Simulation summary

We ran r2SCAN ΔSCF on r2SCAN+rVV10 geometries on a surface Cu atom (bonded to 9 Cu, and to Co of the adsorbate; level with the adsorbate-free surface's top heavy atom) beside intact adsorbed CoCp(CO)2 on Cu(111) (clean surface) (surface coverage 1.14 nm⁻²) (remark: its lab check passed, but had no case like this) and found that its core-level Cu 2p3/2 binding energy (from the Fermi level, calibrated to one measured line) is 932.61 eV, its core-level Cu 2p3/2 binding-energy shift (relative to the substrate's own line) is -0.19 eV, its initial-state part of the Cu 2p3/2 shift (relative to the substrate's own line) is -0.31 eV and its final-state (screening) part of the Cu 2p3/2 shift (relative to the substrate's own line) is 0.12 eV.